compound & space group & theory & remark & formation enthalpy [eV/atom] \\
\hline
Tl2LiAgThO4 & Cm & PBEsol & - & -1.72 \\
rhombohedral LiSc2BiO6 & R3, rhombohedral & RPA@r²SCAN & - & -2.55 \\
Sr2YBiO6 & C2/m & MACE-MPA-0 (machine-learned potential) & - & -2.57 \\
cubic Ba2CdIn & Fm-3m, cubic & PET-OMAD-S (machine-learned potential) & - & -0.35 \\
tetragonal BaCd2AuZn & I4mm, tetragonal & rev-vdW-DF2 & - & -0.41 \\
tetragonal LaMg6Al2 & P4/mmm, tetragonal & PBEsol & - & -0.13 \\
trigonal Sc2Ge & P-3m1, trigonal & rVV10 & - & -0.20 \\
tetragonal NaHgSb & P4/nmm, tetragonal & r²SCAN & - & -0.27 \\
MnPtO3 & R-3 & r²SCAN & - & -1.17 \\
trigonal WMoSe3Te & P3m1, trigonal & r²SCAN+D3(BJ) & - & -0.55 \\
trigonal B8As7P & P3m1, trigonal & PBEsol & - & -0.07 \\
rhombohedral GaIn6N2As5 & R3m, rhombohedral & PET-OMat-S (machine-learned potential) & - & -0.02 \\
tetragonal Ti2Pt & I4/mmm, tetragonal & LDA & - & -0.73 \\
LaYRhGe & Amm2 & PET-MAD-S 1.6 (machine-learned potential) & - & -0.94 \\
Al6TeSe5 & C2/m & LDA & - & -0.45 \\
monoclinic Ti4AsPS4 & P2/m, monoclinic & PET-OMAD-S (machine-learned potential) & doubtful: it includes the strain energy of another functional's geometry & -1.25 \\
MgCdSe2 & R3m & AM05 & doubtful: it includes the strain energy of another functional's geometry & -0.88 \\
tetragonal Ca2RhAuN & P4/mmm, tetragonal & HSE06 & - & -0.70 \\
monoclinic Mg2HfTaN4 & P2/m, monoclinic & SCAN & doubtful: it includes the strain energy of another functional's geometry & -1.50 \\
tetragonal TiIrRhSn & I-4m2, tetragonal & HSE06 & - & -0.90 \\
cubic ScIrCoGa & F-43m, cubic & MACE-MPA-0 (machine-learned potential) & - & -0.62 \\
tetragonal Zr2AuCu & I4/mmm, tetragonal & PBEsol & - & -0.31 \\
cubic PbNbO3 & Pm-3m, cubic & LDA & - & -2.43 \\
tetragonal Ta3Se2 & I4/mmm, tetragonal & HSE06 & doubtful: it includes the strain energy of another functional's geometry & -0.58 \\